First-principles data

| formula | space group | system | functional | remark | result |
|---|---|---|---|---|---|
| Cs2NiRhS4 | P2/c | -3% uniaxial strain along [010] | HSE06 | - | magnetic moment 0.12 Bohr magnetons per atom |
| Nb3GaC2 | P63/mmc | - | HSE06 | without LO-TO splitting | ω_max(Γ) 670 1/cm |